Formula, Symmetry, Case, Theory, Remark, Surface energy γ [J/m²]
hexagonal BaFe₂Al₉ intermetallic, "P6/mmm, no. 191", (213̄0) surface, r²SCAN, -, 1.37
cubic PdAu₇ intermetallic, "Fm3̄m, no. 225", (211) surface, r²SCAN, -, 1.12
trigonal Rh₃CuAl₂ intermetallic, "P3̄m1, no. 164", (101̄0) surface, r²SCAN, -, 2.43
Ni2SiO4, Fd-3m, (100) surface, r2SCAN+U, -, 1.62
tetragonal cesium indium antimonide (Cs₂In₇Sb), "P4̄m2, no. 115", (102) surface, r2SCAN+rVV10, -, 0.53
HfPtSi, Pnma, (112) surface, r²SCAN, -, 2.04
KGaTe2, I-42d, (211) surface, r2SCAN+rVV10, -, 0.37
monoclinic Ge₂Te₃, "C2/m, no. 12", (001) surface, r²SCAN, -, 0.03
Sc5Si6, Cmmm, (010) surface, r²SCAN, -, 1.23
tetragonal In₄SbSe₃, "I4/mmm, no. 139", (001) surface, r2SCAN+rVV10, -, 0.44
Zr3VFe8, R3m, (11-26) surface, r²SCAN, -, 2.37
NiAs2O4, P42/mbc, (100) surface, r²SCAN, -, 0.47
tetragonal S₄N₂, "P4₂nm, no. 102", (001) surface, r²SCAN, -, 0.07
monoclinic indium gallium nitride (InGa₃N₄), "Cm, no. 8", (101̄) surface, r²SCAN, -, 1.64
orthorhombic sodium nickel oxide (Na₂NiO₂), "Cmc2₁, no. 36", "(001) surface, NSP calculation", r2SCAN+rVV10, may be polar, 0.84
orthorhombic barium zinc oxide (BaZn₂O₃), "Immm, no. 71", (011) surface, PBEsol, -, 0.73
hexagonal Sr₃RhC₃N₃, "P6₃/m, no. 176", (112̄0) surface, r²SCAN, -, 0.65
cubic erbium aluminum carbide (Er₃AlC), "Pm3̄m, no. 221", (221) surface, r²SCAN, -, 1.58
hexagonal calcium gallium phosphide (CaGa₂P₂), "P6₃/mmc, no. 194", (101̄1) surface, r2SCAN+rVV10, may be polar, 1.10
orthorhombic Sc₇Al₃ intermetallic, "Immm, no. 71", (105) surface, r²SCAN, -, 1.29
CaIn2Bi, P4/mmm, (001) surface, r2SCAN+rVV10, -, 0.55
ZrRhBi, F-43m, (100) surface, r²SCAN, -, 1.53
orthorhombic In₃PTe₃, "Pmn2₁, no. 31", (010) surface, r2SCAN+rVV10, -, 0.50
monoclinic silver zinc gallium telluride (AgZnGaTe₃), "Cm, no. 8", (512̄) surface, r²SCAN, -, 0.29